{"formula": "C in-diffusion at Al-terminated RuAl(100)", "case": "C coverage 1.4 atoms/nm², from the most stable surface site to the most stable subsurface site up to 2.15 Å deep", "xc": "BEEF-vdW + harmonic transition-state theory on rescaled rev-vdW-DF2 geometries and vibrations", "remark": "not checked against measurements", "log10 of the rate constant in s⁻¹ (200 °C)": -4.2, "log10 of the rate constant in s⁻¹ (300 °C)": -1.2, "log10 of the rate constant in s⁻¹ (400 °C)": 0.9}
{"formula": "single Hf-for-Co substitution 0.9 Å under the mixed Co–Si termination of CoSi(100)", "xc": "RPBE on rescaled rev-vdW-DF2 geometries", "remark": "the same calculation in rev-vdW-DF2 missed its lab check on pure metals", "segregation energy (from the like site 4.3 Å deep, negative if this site is favored) [eV]": -2.41}
{"formula": "reaction MoOCl4* + SiI3* → MoOCl3* + SiClI3* on the Si-terminated tetragonal MoSi2(112) surface", "xc": "RPBE//rev-vdW-DF2", "remark": "this method puts whole depositions too far uphill; the surface itself rearranges; an adsorbate has partly split", "reaction energy (each species adsorbed separately) [eV]": -0.52}
{"formula": "gaseous BO", "case": "name: boron monoxide", "xc": "PBE0-D3(BJ)//ωB97X-D3(BJ)", "remark": "not checked against measurements", "vertical ionization energy [eV]": 13.24, "adiabatic ionization energy [eV]": 13.23, "vertical electron affinity [eV]": 2.36, "anion vertical detachment energy [eV]": 2.45}
{"formula": "interface in the body-centred cubic Mo(110)/Os2Al3-type Ru2Al3(110) stack", "case": "stacking from bottom to top, 13:3 coincidence cell, strain ≤ 2.3%, close-packed rows rotated by 1° from one crystal to the next", "xc": "RPBE", "remark": "the same calculation in r2SCAN missed its lab check; an idealized interface", "work of adhesion (between the lower Mo and the upper Ru2Al3) [J/m²]": 3.53}
{"formula": "reaction MoCp2Cl2* + B* → MoCp2Cl* + BCl* on Mo(110)", "xc": "optB88-vdW//rev-vdW-DF2", "remark": "this method puts whole depositions too far uphill", "reaction energy (each species adsorbed separately) [eV]": -2.42}
{"formula": "gas-phase dissociative electron attachment e⁻ + 4-ClC6H4NH2 → C6H6N⁻ (SMILES Nc1cc[c]cc1) + Cl", "case": "parent molecule: 4-chloroaniline", "xc": "r²SCAN-D4//ωB97X-D3(BJ)", "remark": "not checked against measurements", "thermochemical threshold energy at 0 K [eV]": 3.30}
{"formula": "symmetric Σ5 [001] tilt grain boundary on the (310) plane of CsCl-type NiAl containing W in place of Ni", "case": "3.86 at/nm² of solute", "xc": "r²SCAN + Landauer transport", "remark": "this method missed its lab check on pure metals' clean boundaries; may not be converged", "specific resistance added to the clean boundary's [fΩ m²]": 0.291, "specific resistance [fΩ m²]": 0.865, "mean electron reflection probability [%]": 46.4, "Landauer conductance per area [×10¹⁵ S/m²]": 0.5362}
{"formula": "amorphous HfO2 with 6.7 OH per nm²", "case": "reaction O-H* + Hf(MeCp)2Me2 → O-Hf(MeCp)Me2* + MeCpH (Hf(MeCp)2Me2 = dimethylbis(methylcyclopentadienyl)hafnium) at a full inhibitor layer of butanethiol (bound by BuSH + OH* → C4H9S* + H2O; 3.3 per nm²), 1.19 nm² cell", "xc": "r²SCAN+rVV10", "remark": "not checked against measurements; a surface atom is drawn up, over an unknown barrier; one patch of a glass that a learned potential made; the separated products may be too high", "reaction energy (from the separated reactants to the separated products) [eV]": 1.23}
{"formula": "reactant complex of the gas-phase reaction Si(CH3)3(OCH3) + Si(O)(OSiH3)2 → Si(CH3)3(OSi(OCH3)(OSiH3)2)", "case": "singlet; second reactant: a molecular model of a silanone, which is an Si=O; surface modeled: silica", "xc": "ωB97M-V//ωB97X-D3(BJ)", "remark": "not checked against measurements", "enthalpy at 298 K relative to the separated reactants [kJ/mol]": -142.9}
{"formula": "NiSi2", "sg": "Fm-3m", "case": "freestanding 1.66-nm-diameter nanowire oriented along the [110] direction, 63-atom Ni21Si42 repeat unit", "xc": "RPBE on rescaled r²SCAN geometries", "density of states at the Fermi level [states/(eV atom)]": 0.450}
{"formula": "gas-phase dissociative electron attachment e⁻ + APTES → CH3CH2OSi(OCH2CH3)CH2CH2CH2NH2⁻ + OEt", "case": "parent molecule: (3-aminopropyl)triethoxysilane", "xc": "ωB97M-V//ωB97X-D3(BJ)", "remark": "not checked against measurements; a structure keeps a stray imaginary mode", "thermochemical threshold energy at 0 K [eV]": 3.82}